Task: estimate the HSE06-D3(BJ)//r2SCAN+rVV10 result for the reaction AlCl3(py)* + pyridine(g) → AlCl3(py)2* (py = pyridine) at a top Al atom (originally bonded to 3 O) on clean α-Al<sub>2</sub>O<sub>3</sub>(0001) surface (1.37 nm² supercell) (remark: not checked against measurements; a state may be metastable; crowded by its periodic images).
Answer: reaction energy of the ligand's uptake -0.82 eV

Q: What does HSE06-D3(BJ)//r2SCAN+rVV10 give for the reaction Sn* + F* + iPrOH(g) → Sn(OiPr)* + HF(g) at a top Sn atom (originally bonded to 5 O and 1 F) on fluorine-terminated rutile SnO<sub>2</sub>(110) at 9.3 F nm⁻² (1.29 nm² supercell) (remark: not checked against measurements; a state may be metastable; sensitive to the slab's thickness)?
A: The reaction energy of the ligand's uptake is 0.06 eV.